Simulation summary

formula	system	functional	remark	result
fluorinated monoclinic HfO2(001) with 7.6 bridging fluorine atoms per nm², after adsorbing 3.8 HF molecules per nm²	cell area 1.05 nm²	r2SCAN+rVV10	the starting surface has a lower form	E_VBM − E_vac of the slab -8.28 eV; slab EC relative to the vacuum level -3.57 eV
amorphous In-Zn oxide (In:Zn = 1:3)	O atom (bonded to 1 In and 3 Zn; 1.85 Å from the defect) at interstitial H (charge -1; as a hydroxyl; nearest metals Zn at 2.2 Å, Zn at 2.4 Å, Zn at 2.4 Å, In at 2.6 Å and Zn at 2.7 Å)	LAK on r2SCAN geometries	such values missed their lab check; a learned potential made the glass; it may ionize in a larger cell; metals trap two of the electrons, and in HSE06 such forms are almost never as stable as charge +1; includes a lasting rearrangement of the glass	NQCC C_Q for ¹⁷O 2.87 MHz
clean tungsten (110) surface	reaction Mo(CO)6 → Mo(CO)5* + CO* at a full inhibitor layer of butyltrihydroxysilane (bound by Si(nBu)(OH)3 → SiC4H11O3* + ½ H2; 5.4 per nm²), less one molecule per cell,, supercell area of 1.48 nm²	optB88-vdW//r2SCAN+rVV10	not checked against measurements; from a constrained structure, not a true saddle; the inhibitors move aside, over an unknown barrier; the reference layer relaxed to a lower form	saddle-point energy relative to the isolated reactants 1.92 eV; activation barrier relative to the adsorbed state 2.69 eV; change in transition-state energy due to the inhibitor (inhibited − uninhibited, most favorable site on each) 6.42 eV
the reactant complex of the gas-phase ligand exchange RhCl(CO)2 + Si2H6 → RhH(CO)2 + SiH3SiH2Cl	singlet	ωB97M-V//ωB97X-D3(BJ)	not checked against measurements	enthalpy minus the summed enthalpies of the isolated reactants, all at 298 K -96.1 kJ/mol